First-principles data

## Au2SeSnTe3Zn in Cm
GGA-PBEsol results
average nearest-neighbor distance at the 4-coordinate Zn site: 2.612 Å

## Zn4Se3Te in Cm
r²SCAN results
average nearest-neighbor distance at the 4-coordinate Zn site: 2.506 Å

## Hg2SSe4TeZn4 in Cm
r²SCAN results
average nearest-neighbor distance at the 4-coordinate Zn site: 2.493 Å

## MgSSeTe2Zn3 in Pm
r²SCAN results
average nearest-neighbor distance at the 4-coordinate Zn site: 2.543 Å